First-principles data

[r²SCAN] MnFe2ZnN in P4/mmm, neutral V_N defect, 30-atom supercell, referenced to the pure elements: formation energy = 1.2 eV
[SevenNet-0 (machine-learned potential)] TiNbTa4Ni2Al16 in Fmm2: transverse speed of sound in a polycrystal = 2.226 km/s, elastic Debye temperature = 300.0 K
[PBEsol] Ru2RhAl3 in P-3m1, (10-10) facet, d_slab = 7.3 Å: calculated band gap = 0.0 eV
[HSE06] Na2CN2 in C2/m, (100) surface, 14.2 Å film: electron affinity = 1.4 eV
[PBEsol] TiV3C2P2 in P3m1, As substituting for P (next to 3 Ti and 3 V), 1 in 8: density of states within about 0.4 eV of the Fermi level = 0.390 states/eV per atom
[HSE06] pseudobrookite-type magnesium dititanate, Pt_Ti defect, on 1 of 12 sublattice sites: lattice constant a = 3.740 Å, lattice constant b = 9.714 Å, lattice constant c = 9.991 Å, mean distance from the doped site to its 6 nearest neighbours = 1.996 Å, change in volume per atom = 0.643 %
[r²SCAN] CaYRh4Ge4 in P4/mmm, Sc substituting for Y, 1 in 4: substitution energy = 0.8 eV
[r²SCAN] YNiAl3 in Pnma, (010) facet, d_slab = 8.0 Å: density of states within about 0.2 eV of the Fermi level = 0.516 states/eV per atom
[HSEsol+SOC] YTaGe in P4/nmm, (100) facet, d_slab = 4.0 Å (remark: doubtful: it includes the strain energy of another functional's geometry): surface energy = 2.0 J/m²
[OFR2] Ru2CuAl3 in P4/nmm, neutral B_i defect, 24-atom supercell, referenced to the pure elements (remark: doubtful: it includes the strain energy of another functional's geometry): formation energy = 3.0 eV
[rev-vdW-DF2] W2MoS6 in Cm, nanosheet, 1-layer slab: cleavage energy = 0.4 J/m²
[PBEsol] YNiP in P63/mmc, neutral Y_Ni defect, 36-atom simulation cell (remark: doubtful: the average over energy may be far from the value at the Fermi level itself, and can even change the other way): density of states within about 0.4 eV of the Fermi level = 0.493 states/eV per atom
[PBEsol] Nb2CrFeRu2 in C2/m: volume = 14 Å³ per atom
[SevenNet-l3i5 (machine-learned potential)] Ti2TaCo7Pt2 in P2/m, Rh substituting for Co (next to 8 Co, 2 Ta and 2 Ti), 1 in 14: substitution energy = -0.3 eV
[HSE06] AlVNb2O8 in Cm: volume = 12 Å³ per atom
[vdW-DF3-opt1] V2WGe6 in C222: density of states within about 0.4 eV of the Fermi level = 0.474 states/eV per atom